crystal & case & theory & remark & result \\
\hline
In-Zn-O in the amorphous phase (In:Zn at. ratio 5:1) & In atom (with a share of the trapped electrons; neighbours O at 2.13, 2.15, 2.34 and 2.54 Å; nearest metal In at 2.93 Å; 1.7 Å from the defect) at an O vacancy holding one H (charge -1; as H on metal; the missing O was bonded to 3 In; nearest metals In at 1.7 Å, In at 1.9 Å, In at 2.3 Å, Zn at 3.0 Å and In at 3.8 Å) & LAK on r²SCAN geometries & such values missed their lab check, which had only other elements; a learned potential made the glass; it may ionize in a larger cell; metals trap two of the electrons, and in HSE06 such forms are almost never as stable as charge +1; the sign means little, as η is near 1 & quadrupole coupling C_Q of ¹¹⁵In -319 MHz; field-gradient asymmetry η 0.84 \\
In-Zn-O in the amorphous phase (In:Zn at. ratio 2:1) & In atom (bonded to 6 O at 2.17 to 2.29 Å), no defects, quench #3 & LAK on r²SCAN geometries & such values missed their lab check, which had only other elements; a learned potential made the glass & quadrupole coupling C_Q of ¹¹⁵In 136 MHz \\
amorphous In-Zn oxide (In:Zn = 1:1) & In atom (bonded to 6 O; 3.99 Å from the defect) at interstitial H (charge -1; as a hydroxyl; nearest metals Zn at 2.5 Å, Zn at 2.5 Å, In at 2.6 Å, In at 2.9 Å and In at 3.1 Å) & HSE06 on r²SCAN geometries & such values missed their lab check, which had only other elements; a learned potential made the glass; it may ionize in a larger cell; metals trap two of the electrons, and in HSE06 such forms are almost never as stable as charge +1; includes a lasting rearrangement of the glass & quadrupole coupling C_Q of ¹¹⁵In 221 MHz \\
amorphous In-Ga oxide (In:Ga = 1:5) & In atom (bonded to 5 O and 1 H; to 6 O without the defect; 1.86 Å from the defect) at an O vacancy holding one H (charge -1; as H on metal; the missing O was bonded to 1 In and 2 Ga; nearest metals Ga at 1.3 Å, Ga at 1.8 Å, In at 2.4 Å, Ga at 3.1 Å and Ga at 3.6 Å) & r²SCAN & such values missed their lab check, which had only other elements; a learned potential made the glass; the structure isn't a minimum in HSE06; it may ionize in a larger cell; metals trap two of the electrons, and in HSE06 such forms are almost never as stable as charge +1; the sign means little, as η is near 1 & quadrupole coupling C_Q of ¹¹⁵In -210 MHz; field-gradient asymmetry η 0.93 \\
amorphous multicomponent oxide with In, Ga and Zn cations in a mole ratio of 1:1:4 & In atom (bonded to 5 O; 3.36 Å from the defect) at an O vacancy with one H 4.2 Å away (charge -1; as H on metal; the missing O was bonded to 1 In and 3 Zn; the metals nearest to the vacant site are Ga at 1.5 Å, In at 1.8 Å, Zn at 2.5 Å, Zn at 2.6 Å and Zn at 3.3 Å) & LAK on r²SCAN geometries & such values missed their lab check, which had only other elements; a learned potential made the glass; metals trap two of the electrons, and in HSE06 such forms are almost never as stable as charge +1 & quadrupole coupling C_Q of ¹¹⁵In -159 MHz \\
amorphous multicomponent oxide with In, Ga and Zn cations in a mole ratio of 4:1:1 & In atom (bonded to 4 O and 1 H; to 5 O without the defect; 2.17 Å from the defect) at an O vacancy holding one H (charge +1; as H on metal; the missing O was bonded to 3 In; nearest metals In at 2.1 Å, In at 2.2 Å, In at 2.2 Å, In at 3.0 Å and In at 3.5 Å) & HSE06 on r²SCAN geometries & such values missed their lab check, which had only other elements; a learned potential made the glass & quadrupole coupling C_Q of ¹¹⁵In -248 MHz \\
In-Ga-O in the amorphous phase (In:Ga at. ratio 1:1) & In atom (neighbours O at 2.04, 2.10, 2.10, 2.21, 2.30 and 2.32 Å; nearest metal Ga at 2.85 Å; 3.93 Å from the defect) at an O vacancy (charge +2; the missing O was bonded to 1 In and 2 Ga; nearest metals Ga at 1.7 Å, Ga at 1.8 Å, In at 2.1 Å, Ga at 2.9 Å and Ga at 3.2 Å) & HSE06 on r²SCAN geometries & such values missed their lab check, which had only other elements; a learned potential made the glass; includes a lasting rearrangement of the glass & quadrupole coupling C_Q of ¹¹⁵In 252 MHz; field-gradient asymmetry η 0.55 \\
amorphous In-Ga-Zn oxide (In:Ga:Zn = 1:4:1) & In atom (bonded to 5 O; 3.07 Å from the defect) at interstitial H (charge +1; as a hydroxyl; nearest metals Ga at 2.4 Å, Ga at 2.4 Å, Ga at 2.7 Å, In at 3.1 Å and Ga at 3.1 Å) & r²SCAN & such values missed their lab check, which had only other elements; a learned potential made the glass & quadrupole coupling C_Q of ¹¹⁵In 152 MHz; field-gradient asymmetry η 0.52 \\
amorphous multicomponent oxide with In, Ga and Zn cations in a mole ratio of 3:1:1 & In atom (bonded to 6 O; 2.59 Å from the defect) at interstitial H (charge +1; as a hydroxyl; nearest metals In at 2.4 Å, Zn at 2.5 Å, Zn at 2.6 Å, In at 2.6 Å and In at 2.6 Å) & LAK on r²SCAN geometries & such values missed their lab check, which had only other elements; a learned potential made the glass & quadrupole coupling C_Q of ¹¹⁵In 134 MHz \\
amorphous InGaZnO$_{4}$ & In atom (bonded to 5 O; to 6 O without the defect; 3.93 Å from the defect) at an O vacancy with one H 2.2 Å away (charge -1; as H on metal; the missing O was bonded to 1 In, 1 Ga and 1 Zn; the metals nearest to the vacant site are In at 1.6 Å, Ga at 1.7 Å, Zn at 2.5 Å, Zn at 2.7 Å and Ga at 3.7 Å) & LAK on r²SCAN geometries & such values missed their lab check, which had only other elements; a learned potential made the glass; metals trap two of the electrons, and in HSE06 such forms are almost never as stable as charge +1 & quadrupole coupling C_Q of ¹¹⁵In 155 MHz \\
amorphous multicomponent oxide with In, Ga and Zn cations in a mole ratio of 10:1:1 & In atom (with a share of the trapped electrons; neighbours O at 2.15, 2.16 and 2.24 Å; nearest metal In at 2.85 Å; 2.09 Å from the defect) at an O vacancy holding one H (charge -1; as H on metal; the missing O was bonded to 3 In and 1 Zn; nearest metals In at 2.1 Å, In at 2.1 Å, Zn at 2.2 Å, In at 2.6 Å and Zn at 3.7 Å) & r²SCAN & such values missed their lab check, which had only other elements; a learned potential made the glass; it may ionize in a larger cell; metals trap two of the electrons, and in HSE06 such forms are almost never as stable as charge +1; the sign means little, as η is near 1 & quadrupole coupling C_Q of ¹¹⁵In 330 MHz; field-gradient asymmetry η 0.99 \\
amorphous In-Ga oxide (In:Ga = 2:1) & In atom (bonded to 5 O at 2.03 to 2.13 Å), defect-free, quenched sample 5 & r²SCAN with semicore states & such values missed their lab check, which had only other elements; a learned potential made the glass & quadrupole coupling C_Q of ¹¹⁵In 155 MHz \\
amorphous multicomponent oxide with In, Ga and Zn cations in a mole ratio of 5:1:6 & In atom (bonded to 6 O; to 5 O without the defect; 3.56 Å from the defect) at an O vacancy with one H 2.5 Å away (charge -1; as H on metal; the missing O was bonded to 3 In; the metals nearest to the vacant site are In at 1.9 Å, In at 2.2 Å, In at 2.4 Å, In at 2.5 Å and Ga at 3.6 Å) & LAK on r²SCAN geometries & such values missed their lab check, which had only other elements; a learned potential made the glass; it may ionize in a larger cell; metals trap two of the electrons, and in HSE06 such forms are almost never as stable as charge +1; includes a lasting rearrangement of the glass & quadrupole coupling C_Q of ¹¹⁵In -123 MHz \\
In-Zn-O in the amorphous phase (In:Zn at. ratio 1:3) & In atom (bonded to 5 O; 3.31 Å from the defect) at an O vacancy holding one H (charge +1; as H on metal; the missing O was bonded to 1 In and 3 Zn; nearest metals In at 1.8 Å, Zn at 2.1 Å, Zn at 2.2 Å, Zn at 2.2 Å and In at 3.3 Å) & LAK on r²SCAN geometries & such values missed their lab check, which had only other elements; a learned potential made the glass & quadrupole coupling C_Q of ¹¹⁵In 285 MHz \\
amorphous multicomponent oxide with In, Ga and Zn cations in a mole ratio of 2:3:1 & In atom (bonded to 6 O at 2.03 to 2.26 Å), no defects, quench #5 & r²SCAN with semicore states & such values missed their lab check, which had only other elements; a learned potential made the glass & quadrupole coupling C_Q of ¹¹⁵In -228 MHz \\
amorphous multicomponent oxide with In, Ga and Zn cations in a mole ratio of 3:1:2 & In atom (with a share of the trapped electrons; neighbours O at 2.15, 2.17 and 2.41 Å; nearest metal Zn at 2.99 Å; 1.99 Å from the defect) at an O vacancy holding one H (charge -1; as H on metal; the missing O was bonded to 1 In and 3 Zn; nearest metals Zn at 1.7 Å, Zn at 1.9 Å, In at 2.0 Å, Zn at 2.1 Å and Zn at 3.3 Å) & LAK on r²SCAN geometries & such values missed their lab check, which had only other elements; a learned potential made the glass; it may ionize in a larger cell; metals trap two of the electrons, and in HSE06 such forms are almost never as stable as charge +1; the sign means little, as η is near 1 & quadrupole coupling C_Q of ¹¹⁵In 276 MHz; field-gradient asymmetry η 0.98 \\
amorphous multicomponent oxide with In, Ga and Zn cations in a mole ratio of 1:3:6 & In atom (bonded to 6 O; to 5 O without the defect; 2.75 Å from the defect) at interstitial H (charge -1; as a hydroxyl; nearest metals Zn at 2.5 Å, Zn at 2.6 Å, In at 2.7 Å, In at 2.8 Å and In at 3.1 Å) & HSE06 on r²SCAN geometries & such values missed their lab check, which had only other elements; a learned potential made the glass; metals trap two of the electrons, and in HSE06 such forms are almost never as stable as charge +1 & quadrupole coupling C_Q of ¹¹⁵In 288 MHz \\
amorphous In-Ga-Zn oxide (In:Ga:Zn = 1:1:2) & In atom (bonded to 5 O; 2.60 Å from the defect) at two interstitial H from a split H2 (charge 0; as one H on metal and a hydroxyl; the metals nearest to either H are Zn at 1.6 Å, Zn at 2.5 Å, In at 2.6 Å, In at 2.6 Å and In at 2.8 Å) & r²SCAN & such values missed their lab check, which had only other elements; a learned potential made the glass & quadrupole coupling C_Q of ¹¹⁵In -123 MHz; field-gradient asymmetry η 0.79 \\
In-Ga-O in the amorphous phase (In:Ga at. ratio 1:2) & In atom (bonded to 6 O; 2.79 Å from the defect) at interstitial H (charge +1; as a hydroxyl; nearest metals Ga at 2.3 Å, Ga at 2.5 Å, Ga at 2.6 Å, In at 2.8 Å and In at 2.9 Å) & LAK on r²SCAN geometries & such values missed their lab check, which had only other elements; a learned potential made the glass & quadrupole coupling C_Q of ¹¹⁵In -125 MHz \\
amorphous multicomponent oxide with In, Ga and Zn cations in a mole ratio of 3:2:1 & In atom (bonded to 6 O at 2.10 to 2.43 Å), no defects, quench #6 & r²SCAN with semicore states & such values missed their lab check, which had only other elements; a learned potential made the glass; the sign means little, as η is near 1 & quadrupole coupling C_Q of ¹¹⁵In 262 MHz \\
In-Zn-O in the amorphous phase (In:Zn at. ratio 1:2) & In atom (bonded to 5 O; 3.59 Å from the defect) at an O vacancy holding two H (charge 0; as two H on metals; the missing O was bonded to 1 In and 3 Zn; nearest metals Zn at 1.9 Å, Zn at 2.0 Å, In at 2.1 Å, Zn at 2.7 Å and Zn at 2.9 Å) & LAK on r²SCAN geometries & such values missed their lab check, which had only other elements; a learned potential made the glass & quadrupole coupling C_Q of ¹¹⁵In 193 MHz \\
amorphous In-Ga-Zn oxide (In:Ga:Zn = 2:1:3) & In atom (bonded to 6 O at 2.12 to 2.59 Å), defect-free, quenched sample 5 & r²SCAN with semicore states & such values missed their lab check, which had only other elements; a learned potential made the glass; the sign means little, as η is near 1 & quadrupole coupling C_Q of ¹¹⁵In -206 MHz \\
In-Ga-O in the amorphous phase (In:Ga at. ratio 3:1) & In atom (bonded to 5 O; 3.89 Å from the defect) at an O vacancy (charge +2; the missing O was bonded to 2 In and 1 Ga; nearest metals Ga at 2.3 Å, In at 2.5 Å, In at 2.5 Å, Ga at 2.6 Å and In at 2.9 Å) & LAK on r²SCAN geometries & such values missed their lab check, which had only other elements; a learned potential made the glass & quadrupole coupling C_Q of ¹¹⁵In -61 MHz \\
amorphous multicomponent oxide with In, Ga and Zn cations in a mole ratio of 2:1:2 & In atom (bonded to 5 O; 2.73 Å from the defect) at interstitial H (charge +1; as a hydroxyl; nearest metals Zn at 2.5 Å, Ga at 2.5 Å, Zn at 2.5 Å, In at 2.7 Å and In at 2.7 Å) & r²SCAN & such values missed their lab check, which had only other elements; a learned potential made the glass; includes a lasting rearrangement of the glass & quadrupole coupling C_Q of ¹¹⁵In 148 MHz; field-gradient asymmetry η 0.58 \\